{"formula": "CdSnAsSb", "sg": "Cc", "xc": "r²SCAN", "V/N [A^3/atom]": 31.5}